Formula; Symmetry; System; Functional; Result
Cu7Ni; Fm-3m; -; EAM (force field); mean atomic volume 12 A^3/atom
LaPtAlO6; P312, No. 149; -; BLYP; DOS near EF (about ±0.2 eV) 0.930 states/eV per atom
Pt8Ag; I4/mmm, No. 139; -; DFT-HSE06; calculated bandgap energy 0.0 eV
Y5Rh2O12; C2/m; at 8 GPa; DFT-r2SCAN; "length of lattice vector a 12.12 angstrom; lattice parameter b 5.785 angstrom; lattice constant c 7.098 angstrom; ρ 5.885 g/cm3; mean distance to the closest neighbouring atom 2.090 angstrom; minimum distance from Y to its nearest neighbors 2.249 angstrom"